A gain peak (mostly the O-H stretch of hydrogen-bonded OH bonded to Si) in the infrared difference spectrum (after less before, reacting groups only, field normal to the surface, 20 cm-1 line width) of the step O-H* + HfCl4 → O-HfCl3* + HCl on amorphous SiO₂ surface carrying 4.1 × 10¹⁴ OH/cm² (1.5 nm² cell) was studied in r2SCAN+rVV10 (remark: such values missed their lab check in r2SCAN+rVV10; one small patch, and a learned potential made the glass; the product may have lower forms), where its harmonic frequency ω equals 3534 cm^-1.
Within r2SCAN, an interstitial hydrogen atom complexed with a substitutional tellurium impurity in elemental silicon-I (charge +1, C3v symmetry, local vibrational mode: the 2nd highest of 2, a bend or wag of H across its bond to Si, 2-fold degenerate) is found to have a harmonic frequency ω of 798 cm^-1, an ω_harm (64-site cell, 1 k-point) of 818 cm^-1 and an ω_harm (defect H → D) of 571 cm^-1.
Within HSE06 at r2SCAN's lattice, an interstitial nitrogen atom complexed with silicon incorporated on the hafnium sublattice in baddeleyite-type hafnium(IV) oxide (charge -1, at a 4-fold site of O, C1 symmetry, local vibrational mode: the 3rd highest of 4, mainly a stretch of O-Si) (remark: its lab check passed, but had no case like this) is found to have a harmonic frequency ω of 902 cm^-1.
The band of the symmetric N-H stretch of weakly hydrogen-bonded NH2 bonded to Si (one mode per cell) at the reacting site before the step N-H* + SiH2I2 → N-SiH2I* + HI on (0001)-oriented β-Si₃N₄ with 6.0 NH₂ and 6.0 NH surface species per nm² (1.5 nm² cell) was studied in PBEsol (remark: such values missed their lab check in r2SCAN+rVV10), where its harmonic frequency ω equals 3367 cm^-1.